First-principles data

Crystal; Symmetry; System; Method; Remark; Result
BN; #216; Be_B–Be_B center, charge -1, spin 1/2, about C2v symmetry, nucleus: B with 4 N at 1.49 to 1.58 Å, 1.49 Å from the atom with the most spin, mean of 2 alike; DFT-HSE06; -; "boron-11 quadrupole coupling constant (QCC) -0.57 MHz; quadrupolar asymmetry parameter ηQ 0.04; N↑ − N↓ in the atom's Voronoi cell -0.007 electrons; spin-up minus spin-down s occupation in the atom's PAW sphere -0.003 electrons; p-orbital spin population in the atom's PAW sphere -0.011 electrons"
sinoite (N2OSi2); -; B_Si–C_N center, charge -1, spin 1/2, about C1 symmetry, nucleus: B with 1 O at 1.49 Å, 2 N at 1.60 Å and 1 C at 1.63 Å, part of the defect, 1.63 Å from the atom with the most spin; r²SCAN on HSE06 geometries; -; "boron-11 quadrupole coupling constant (QCC) -1.04 MHz; N↑ − N↓ in the atom's Voronoi cell -0.006 electrons"
4H-SiC; P63mc; B on C's site next to Cl on C's site, 4H polytype, charge -1, spin 1/2, on the hexagonal site of C and the quasi-cubic site of C, about C1 symmetry, nucleus: B with 4 Si at 1.86 to 1.93 Å, part of the defect, 5.34 Å from the atom with the most spin; DFT-HSE06; -; "boron-11 quadrupole coupling constant (QCC) -0.38 MHz; quadrupolar asymmetry parameter ηQ 0.13; N↑ − N↓ in the atom's Voronoi cell 0.002 electrons; p-orbital spin population in the atom's PAW sphere 0.001 electrons"
MgO; -; B_Mg–N_O center, charge +1, spin 1/2, about Cs symmetry, nucleus: B with 2 O at 1.41 Å, 1 N at 1.44 Å and 3 Mg at 2.43 to 2.47 Å, part of the defect, 1.44 Å from the atom with the most spin; r²SCAN on HSE06 geometries; this charge is never the stable one; "boron-11 quadrupole coupling constant (QCC) 3.41 MHz; N↑ − N↓ in the atom's Voronoi cell -0.013 electrons"
AlN; -; B_Al–Ge_Al center, charge 0, spin 1/2, about C1 symmetry, nucleus: B with 4 N at 1.58 to 1.69 Å, part of the defect, 3.14 Å from the atom with the most spin; r²SCAN on HSE06 geometries; this charge is never the stable one; "boron-11 quadrupole coupling constant (QCC) -0.44 MHz; N↑ − N↓ in the atom's Voronoi cell 0.023 electrons"